First-principles data

Compound; Case; Theory; Remark; Result
surface reaction SiBr₃N(CH₃)₂(a) → SiBr₂N(CH₃)₂(a) + Br(a) on the Si termination of HfSi(210) (unit cell axes b < c < a); -; r²SCAN+rVV10//rev-vdW-DF2; "not checked against measurements; a bond is so stretched that an adsorbate may be little more than its pieces"; ΔE_rxn (species adsorbed separately) -1.62 eV
hydroxylated α-cristobalite SiO₂(101) (single silanols, 4.9 OH/nm²); "band of the bend of CH bonded to two C and Hf (mixed with the Si-O stretch of OH bonded to Si; the 5th highest in wavenumber of 6 such; 5 modes per cell) at the reacting site after the step O-H* + HfCp2Cl2 → O-Hf(C5H5)2Cl* + HCl, A_cell = 1.6 nm²"; GGA-PBEsol; "such values missed their lab check in r2SCAN+rVV10; the product may have lower forms"; intensity-weighted band centre (harmonic) 905 cm-1